DFT results

Al1 B1 P2 (space group Pmm2, No. 25); LDA; direction-averaged hole mass m_h (harmonic mean) 0.480 m0